{"formula": "SnPtS₂TeSe", "case": "2D form", "xc": "PBEsol", "ionization potential [eV]": 4.96}
{"formula": "tetragonal Cd₄S₂TeSe", "sg": "No. 121", "xc": "Stillinger-Weber (force field)", "transverse speed of sound in a polycrystal [km/s]": 2.416, "elastic Debye temperature [K]": 264.2}
{"formula": "rhombohedral TaSiC₂", "sg": "No. 160", "case": "neutral V(Si) defect, 28 atoms/cell", "xc": "PBEsol", "density of states within about 0.4 eV of the Fermi level [states/eV per atom]": 0.279}
{"formula": "rhombohedral YSc₂AlN₄ (11-20)", "sg": "No. 160", "case": "6.4 Å thin film", "xc": "MACE-MPA-0 (machine-learned potential)", "surface energy [J/m²]": 1.75}
{"formula": "trigonal Nb₂N₃ (10-10)", "sg": "No. 164", "case": "5.2 Å thin film", "xc": "PBEsol", "surface energy [J/m²]": 2.17}
{"formula": "monoclinic ordered Hf₀.₅Zr₀.₅O₂ (010)", "sg": "No. 11", "case": "7.2 Å thin film", "xc": "PBEsol", "computed band gap [eV]": 3.56}
{"formula": "AlIn₇Ga₄Te₂Se₁₀", "case": "2D form", "xc": "PBEsol", "energy of mixing from In4Ga2TeSe5 and Al4Ga2TeSe5 as such sheets [meV/atom]": 0.225}
{"formula": "half-Heusler YAuSn (110)", "sg": "No. 216", "case": "4.7 Å thin film", "xc": "HSE06@PBE", "computed smallest direct gap [eV]": 0.732}
{"formula": "orthorhombic PdNiGeSi (110)", "sg": "No. 25", "case": "7.1 Å thin film", "xc": "PBEsol", "remark": "doubtful: it includes the strain energy of another functional's geometry", "surface energy [J/m²]": 0.94}
{"formula": "TiTaC2", "sg": "R-3m", "case": "(10-10) surface, 5.4 Å film", "xc": "LDA", "density of states within about 0.2 eV of the Fermi level [states/eV per atom]": 0.631}
{"formula": "cubic Co₃Fe (111)", "sg": "No. 221", "case": "8.0 Å thin film", "xc": "PBEsol", "work function [eV]": 5.16}
{"formula": "silicon nitride", "case": "slab model of the (0001) surface, ca. 7 Å thick", "xc": "HSE06@PBE", "computed band gap [eV]": 3.34}
{"formula": "rhombohedral Sc₃AlO₆", "sg": "No. 146", "case": "neutral Fᵢ defect, 40 atoms/cell", "xc": "HSEsol", "computed widest gap near the Fermi level [eV]": 5.397, "computed gap between filled and empty levels [eV]": 0.361, "net spin moment of the cell [μB]": 1, "largest spin moment on one atom [μB]": 0.333}
{"formula": "triclinic In₆Ga₆As₂PSb₉", "sg": "No. 1", "xc": "PBEsol", "formation energy [eV per atom]": -0.11}
{"formula": "tetragonal HfNi₂Si₂ (100)", "sg": "No. 139", "case": "3.8 Å thin film", "xc": "PBE", "work function [eV]": 4.42}
{"formula": "monoclinic Cd₃S₂Se", "sg": "No. 8", "xc": "r²SCAN", "volume [Å³ per atom]": 26.5}